Calculated properties

When trigonal MnFePtCo₉ (P3m1) (under biaxial strain of +1% in the (0001) plane) is calculated with DFT (PBE), the cell length a is 5.132 angstrom, the lattice parameter c is 6.194 angstrom, the density ρ is 9.828 g/cm^3, the mean nearest-neighbour (NN) spacing is 2.516 angstrom, the minimum first-shell distance around Pt is 2.558 angstrom and the distance from platinum to the furthest atom in its first coordination sphere is 2.567 angstrom.